Simulation summary

MS-PBEl gives neutral N in an interstitial position (Nᵢ) in Cr₈Rh in I4/mmm (27 atoms/cell) a near-Fermi-level density of states (DOS, window half-width ≈ 0.4 eV) of 0.939 states/eV per atom.
DFT-PBEsol gives PdFeTe₂ in P3̄m1 a near-Fermi-level density of states (DOS, window half-width ≈ 0.4 eV) of 0.932 states/eV per atom, a near-E_F spin polarization of -17.63 % and a largest atomic spin magnetic moment of 0.506 μB.
DFT-PBEsol predicts that Zn at the Ag position (ZnAg) in Cr₂AgS₄ in I4₁/amd (1-in-4 replacement) has a near-Fermi-level density of states (DOS, window half-width ≈ 0.4 eV) of 0.394 states/eV per atom, a near-E_F spin polarization of 84.65 %, a net spin magnetization integrated over the cell of 21.05 μB and a largest atomic spin magnetic moment of 2.609 μB.
DFT (LDA) predicts that Nb₆Mo₅Pt in Immm has a near-Fermi-level density of states (DOS, window half-width ≈ 0.4 eV) of 0.620 states/eV per atom.
hybrid DFT (HSE06) gives neutral In on the Mn site (InMn) (site 1 of 2) in ordered In₀.₅Ga₀.₅MnO₃ in R3 (40-atom host supercell, chemical potentials taken from the elemental phases) (remark: doubtful: it includes the strain energy of another functional's geometry) an E_f of 1.66 eV.
DFT (r2SCAN) predicts that the (11-20) surface of Zr2N2Te in P63/mmc (5.5 Å film) has an average nearest-neighbor distance of 2.251 Å, an extent of the slab's atomic coordinates along the surface normal of 6.200 Å and a shortest interatomic distance of 2.062 Å.
HSE03 predicts that ordered SnS₀.₅Se₀.₅ in R3m has a theoretical largest energy gap near the Fermi level of 0.451 eV and a theoretical energy gap between occupied and unoccupied states of 0.451 eV.
DFT (r2SCAN) predicts that a (001)-oriented surface of Ti₂MoC₃ in Pnma (film 13.7 angstroms in thickness) has a surface energy of 3.34 J m⁻².
hybrid DFT (HSE06) gives Y₆CuBi₂ in P31m a near-Fermi-level density of states (DOS, window half-width ≈ 0.4 eV) of 0.589 states/eV per atom, a near-E_F spin polarization of 4.94 % and a largest atomic spin magnetic moment of 0.510 μB.
DFT (r2SCAN) gives Zr₃RhNi₂Ga₃ in P6̄2m a formation energy from the elements of -0.75 eV per atom.
DFT (r2SCAN) gives Sb at the Ta position (SbTa) in trirutile nickel tantalate (1-in-8 replacement) a net spin magnetization integrated over the cell of 8 μB and a largest atomic spin magnetic moment of 1.694 μB.
DFT (r2SCAN) gives Ba₂Mg₆SiGe₂ in Amm2 an optical reflectivity at a wavelength of 589 nm of 49.24 %, a real refractive index (589 nm) of 4.215, an Im(ñ) at 589 nm of 2.453, a real refractive index (193 nm) of 0.637 and an Im(ñ) at 193 nm of 1.686.